Computed values

Crystal, Case, Functional, Remark, IR intensity per cell from the dynamic dipole normal to the surface [km/mol]
α-cristobalite SiO2(101) surface with 4.9 single silanol groups per nm², "band of the antisymmetric Ru-C stretch of CH bonded to two C and Ru (mixed with the skeletal bend at CH bonded to two C and Ru; one mode per cell) at the reacting site before the step O-Ru(C5H5)* + H2O → O-Ru(OH)* + CpH (earlier: RuCp2 binds at O-H and loses Cp as CpH), computational cell 1.6 nm² in area", rev-vdW-DF2, not checked against measurements, 1.4